First-principles data

HSE06-D3(BJ)//r²SCAN+rVV10 predicts that the ligand transfer F* + AlCl(CH3)2 → CH3* + AlFCl(CH3), which hands CH3 to a top Sn atom (originally bonded to 6 F) on (001) SnF4 surface (1.65 nm² supercell) (remark: not checked against measurements) has an E_ads of the reactant prior to reaction (more negative = stronger binding) of -0.75 eV, a reaction energy at infinite separation of both reactants and products of -1.91 eV, a reaction energy with products still adsorbed, relative to the separated reactants of -2.94 eV and an energy to desorb the gaseous product of 1.03 eV.
RPBE//r²SCAN+rVV10 predicts that the reaction SnCl2(g) + H* → SnHCl2* (insertion in a surface bond) at a surface Ge atom on H-covered Ge(001)-2×1 (2.56 nm² cell) (remark: not checked against measurements) has an adsorption energy before reaction, E(adsorbed) − E(separated) of 0.26 eV and a reaction energy with the separated reactants as the zero of energy, to the product of 0.10 eV.